First-principles data

Crystal	Case	Functional	Remark	Sn-O distance at the transition state (a bond that the reaction forms) [Å]	H-O distance at the transition state (a bond that the reaction forms) [Å]	H-N distance at the transition state (a bond that the reaction forms) [Å]	O-H distance at the transition state (a bond that the reaction breaks, shorter of two) [Å]	O-H distance at the transition state (a bond that the reaction breaks, longer of two) [Å]	Sn-N distance at the transition state (a bond that the reaction breaks) [Å]
hydroxylated beta-Ga2O3 (010) surface with 5.8 terminal and 5.8 bridging OH groups per square nanometre	reaction O-Sn(iPr)(NMe2)2* + H2O → O-Sn(iPr)(NMe2)(OH)* + HNMe2 (co-reactant's ligand exchange; following O-H* + Sn(iPr)(NMe2)3 → O-Sn(iPr)(NMe2)2* + HNMe2; the grafted Sn is bonded to one O and two OH of the surface), cell cross-section 1.37 nm² parallel to the surface	r²SCAN+rVV10	the reference surface relaxed to a lower form	2.16	1.20	1.69	1.01	1.22	2.10